HfZrSnSe6 [P312, trigonal] by r²SCAN+D3(BJ) -> mean atomic volume 26.0 Å³/atom